Simulation summary

compound, symmetry, method, directionally averaged Drude plasma energy [eV]
PbBi3, R-3m, "r2SCAN+rVV10, from the Fermi surface", 5.08
tetragonal Zr2CoGa8, "P4/mmm, tetragonal", "r2SCAN, from the Fermi surface", 4.96
In2SnBi2, C2/m, "r2SCAN+rVV10, from the Fermi surface", 7.96
rock-salt PtC, -, "r2SCAN, from the Fermi surface", 8.41
D03 TaW3, -, "r2SCAN, from the Fermi surface", 6.94
rhombohedral Li2Si, "R-3m, rhombohedral", "r2SCAN, from the Fermi surface", 4.15
rhombohedral FeZn3, "R-3m, rhombohedral", "r2SCAN, from the Fermi surface", 2.60
cubic FeIr, "Pm-3m, cubic", "r2SCAN, from the Fermi surface", 2.11
orthorhombic Ca3IrN3, "Cmcm, orthorhombic", "r2SCAN, from the Fermi surface", 1.50
C15 TaV2, "Fd-3m, cubic", "r2SCAN+rVV10, from the Fermi surface", 3.32
rhombohedral Mo3Pd4, "R-3, rhombohedral", "r2SCAN, from the Fermi surface", 2.74
ThBi2, P4/nmm, "r2SCAN+rVV10, from the Fermi surface", 4.38
cubic WCoSn, "F-43m, cubic", "r2SCAN, from the Fermi surface", 2.91
trigonal TiTa2S6, "P-31m, trigonal", "r2SCAN+rVV10, from the Fermi surface", 3.89
tetragonal CaY4Ni2Bi, "I4/mcm, tetragonal", "r2SCAN, from the Fermi surface", 1.92
cubic MnAg3, "Pm-3m, cubic", "r2SCAN, from the Fermi surface", 6.37